With HSE06, we obtain for Na2UO2(BO3) in Cmcm a maximum absolute site-projected moment within U spheres of 0.78 Bohr magnetons.

With HSE06, we obtain for NaCe3Br8 in R-3m a maximum absolute site-projected moment within Ce spheres of 1.24 Bohr magnetons.

With HSE06, we obtain for Rb2CrF6 in Fm-3m a maximum absolute site-projected moment within Cr spheres of 1.63 Bohr magnetons.

Calculations on AgZnF4 in P21/c with HSE06 yield a maximum absolute site-projected moment within Ag spheres of 0.62 Bohr magnetons.

Calculations on LiSrCeCl6 in P-31c with HSE06 yield a maximum absolute site-projected moment within Ce spheres of 0.98 Bohr magnetons.

Calculations on O3-type NaCrO2 with HSE06 yield a maximum absolute site-projected moment within Cr spheres of 2.48 Bohr magnetons.

With HSE06, we obtain for FeAmTeO6 in P-31c a maximum absolute site-projected moment within Am spheres of 5.46 Bohr magnetons, a maximum absolute site-projected moment within Fe spheres of 4.04 Bohr magnetons and a maximum absolute site-projected moment within O spheres of 0.11 Bohr magnetons.

Calculations on CrSnVO6 in P4_2nm with HSE06 yield a maximum absolute site-projected moment within Cr spheres of 2.42 Bohr magnetons.

With HSE06, we obtain for Na4Ni(P2O7)F2 in Imma a maximum absolute site-projected moment within Ni spheres of 1.73 Bohr magnetons.

Calculations on Ni(NO3)3 in Ima2 with HSE06 yield a maximum absolute site-projected moment within Ni spheres of 1.48 Bohr magnetons.

Calculations on Li5MnI8 in Cmmm with HSE06 yield a maximum absolute site-projected moment within Mn spheres of 4.33 Bohr magnetons.

With HSE06, we obtain for Cs4MoF7 in C2/m a maximum absolute site-projected moment within Mo spheres of 1.72 Bohr magnetons.

Calculations on LiAc6Si2S14 in P3 with HSE06 yield a maximum absolute site-projected moment within S spheres of 0.14 Bohr magnetons.

With HSE06, we obtain for Ca9Y3Co4O24 in P1 a maximum absolute site-projected moment within Co spheres of 1.77 Bohr magnetons and a maximum absolute site-projected moment within O spheres of 0.43 Bohr magnetons.

With HSE06, we obtain for CoFeCrO4 in P4_122 a maximum absolute site-projected moment within Fe spheres of 4.04 Bohr magnetons, a maximum absolute site-projected moment within Co spheres of 2.49 Bohr magnetons, a maximum absolute site-projected moment within Cr spheres of 2.48 Bohr magnetons and a maximum absolute site-projected moment within O spheres of 0.16 Bohr magnetons.

Calculations on AgNiPdO4 in Imma with HSE06 yield a maximum absolute site-projected moment within Ni spheres of 1.16 Bohr magnetons and a maximum absolute site-projected moment within O spheres of 0.11 Bohr magnetons.